Calculated properties

2H-SnS2; PBE+D3(BJ); lowest optical phonon frequency at Γ (imaginary shown as negative) 199.6 1/cm
SbGaAl2N4 (P3m1, trigonal); PET-OMat-S (machine-learned potential); lowest optical phonon frequency at Γ (imaginary shown as negative) 53.23 1/cm
GaAs, +1.5% (110) biaxial strain; MACE-MPA-0 (machine-learned potential); lowest optical phonon frequency at Γ (imaginary shown as negative) 237.9 1/cm
Mg4GeHfO8 (P3m1, trigonal); MACE-MPA-0 (machine-learned potential); lowest optical phonon frequency at Γ (imaginary shown as negative) 24.92 1/cm
AgAuPd2In8 (P422, tetragonal); PET-OMat-S (machine-learned potential); lowest optical phonon frequency at Γ (imaginary shown as negative) 27.93 1/cm
Ge7Si (Amm2), +4.5% shear strain between [001] and [100]; Tersoff (force field); lowest optical phonon frequency at Γ (imaginary shown as negative) 107.3 1/cm
orthorhombic CrB, +2% strain along the [010] axis, no transverse cell relaxation; PET-OMat-S (machine-learned potential); lowest optical phonon frequency at Γ (imaginary shown as negative) 273.3 1/cm
zinc-blende SiGe, (110) in-plane biaxial strain of +2.4%, no out-of-plane cell relaxation; PET-OMAD-S (machine-learned potential); lowest optical phonon frequency at Γ (imaginary shown as negative) 380.4 1/cm
GeSi3 (Pmc2_1, orthorhombic), +2.25% shear, axes [001] and [100]; DFT (PBEsol); lowest optical phonon frequency at Γ (imaginary shown as negative) 71.76 1/cm
MoSiC2 (P3m1, trigonal), +1% (10-10) biaxial strain; DFT (PBEsol); lowest optical phonon frequency at Γ (imaginary shown as negative) 153.9 1/cm
zinc-blende CuCl (F-43m, cubic), uniaxially strained by -1% along [001]; RPBE; lowest optical phonon frequency at Γ (imaginary shown as negative) 101.5 1/cm
ScCu2GaO4 (P-3m1, trigonal); SevenNet-l3i5+D3(BJ) (machine-learned potential); lowest optical phonon frequency at Γ (imaginary shown as negative) 49.20 1/cm
cubic WO3, +1% (110) biaxial strain; DFT (PBEsol); lowest optical phonon frequency at Γ (imaginary shown as negative) -308.0 1/cm
NaNdS2 (R-3m); PET-OMat-S+D3(BJ) (machine-learned potential); lowest optical phonon frequency at Γ (imaginary shown as negative) 121.6 1/cm
NbWS4 (P-6m2), +4.5% biaxial strain in the (0001) plane; PBE+D3(BJ); lowest optical phonon frequency at Γ (imaginary shown as negative) 24.11 1/cm
WC-type NbN, +0.5% (0001) biaxial strain; PET-MAD-S 1.6 (machine-learned potential); lowest optical phonon frequency at Γ (imaginary shown as negative) 495.2 1/cm
GaBP2 (P3m1, trigonal); PET-OMat-S (machine-learned potential); lowest optical phonon frequency at Γ (imaginary shown as negative) 125.3 1/cm
ZnHgSTe (Pmm2, orthorhombic), +1.5% shear, axes [100] and [001]; DFT (PBEsol); lowest optical phonon frequency at Γ (imaginary shown as negative) 32.23 1/cm
FeSe, atomically thin sheet, strained +0.5% along both in-plane axes; DFT (PBEsol) (remark: doubtful); lowest optical phonon frequency at Γ (imaginary shown as negative) 147.8 1/cm
La5Sb3 (P6_3/mcm, hexagonal), keeping the La5Pb3 lattice; r2SCAN meta-GGA; lowest optical phonon frequency at Γ (imaginary shown as negative) 37.90 1/cm
AlP (P6_3/mmc, hexagonal); GFN1-xTB (tight binding) (remark: doubtful: it relaxed to a cell whose proportions differ from the given one's by over 8%); lowest optical phonon frequency at Γ (imaginary shown as negative) -105.1 1/cm
KSrNbTaO6 (F-43m, cubic); MACE-MPA-0 (machine-learned potential); lowest optical phonon frequency at Γ (imaginary shown as negative) 48.32 1/cm
SnSi5C6 (C2, monoclinic); GFN1-xTB (tight binding); lowest optical phonon frequency at Γ (imaginary shown as negative) 168.8 1/cm
BaGaGeH (P3m1, trigonal), +4.5% (11-20) biaxial strain; WC; lowest optical phonon frequency at Γ (imaginary shown as negative) 83.91 1/cm